Simulation summary

optB88-vdW//rev-vdW-DF2 gives CH3CH2CH2C* dissociation to CH3CH2CHC* + H* at the (100) surface of rhodium (remark: the same calculation in rev-vdW-DF2 missed its lab check) a barrier height from the adsorbed reactant to the transition state of 0.66 eV.

RPBE//rev-vdW-DF2 predicts that the reaction Ir(acac)(CO)2* → Ir(acac)(CO)* + CO* on Ir(211) precovered with 2.2 B per nm² (1.82 nm² cell, acac: acetylacetonate) has a barrier height from the adsorbed reactant to the transition state of 0.42 eV and an apparent activation barrier, referenced to the gas-phase reactant of -1.41 eV.

RPBE//rev-vdW-DF2 predicts that the reaction Al(CH3CH(CH2)CH3)3* → Al(CH3CH(CH2)CH3)2* + CH3CH(CH2)CH3* on Al/Ni-terminated NiAl(110) precovered with 1.2 iPr-dad per nm² (1.64 nm² cell, iPr-dad: 1,4-diisopropyl-1,4-diazabutadiene) (remark: the reactant is unbound in this method, so this means little) has a barrier height from the adsorbed reactant to the transition state of 1.19 eV.

rev-vdW-DF2 gives HfHNF* → HfHF* + N* on the Hf/N-terminated HfN(100) surface (remark: this method missed its lab check) a barrier height from the adsorbed reactant to the transition state of 3.11 eV.

optB88-vdW//rev-vdW-DF2 predicts that MoO2Cl2* dissociation to MoO2Cl* + Cl* on Al/Mo(110) with 14.3 Al atoms/nm² (surface cell area 1.12 nm²) (remark: the same calculation in rev-vdW-DF2 missed its lab check on clean surfaces' barriers; it may split as it lands) has a barrier height from the adsorbed reactant to the transition state of 0.24 eV.

RPBE//rev-vdW-DF2 gives RuO4* dissociation to RuO3* + O* on H/Ru(10-15) with 14.8 H atoms/nm² (surface cell area 1.35 nm²) (remark: the layer rearranges into a higher form than its reference, and a lower one may exist; the layer has a lower arrangement that the search missed; further bonds break past the saddle) a barrier height from the adsorbed reactant to the transition state of 0.20 eV.

r2SCAN+rVV10//rev-vdW-DF2 gives Si2H6* → SiH3SiH2* + H* on Br-precovered, Si-terminated tetragonal MoSi2(112) (6.5 Br/nm²) (surface cell area 1.24 nm²) (remark: the same calculation in rev-vdW-DF2 missed its lab check on clean surfaces' barriers; the surface itself rearranges; the layer has a lower arrangement that the search missed) a barrier height from the adsorbed reactant to the transition state of 0.85 eV.

optB88-vdW//rev-vdW-DF2 gives SiHCl3* dissociating into SiCl3* and H* on Ni/Si-terminated NiSi (111) precovered with 1.9 1-dimethylamino-2-propoxide per square nanometre (1.54 nm² cell, dmap: 1-dimethylamino-2-propoxide) (remark: the same calculation in rev-vdW-DF2 missed its lab check on clean surfaces' barriers; the layer has a lower arrangement that the search missed; the barrier may be too low, as DFT didn't follow the whole path) a barrier height from the adsorbed reactant to the transition state of 0.38 eV and an apparent activation barrier, referenced to the gas-phase reactant of -0.16 eV.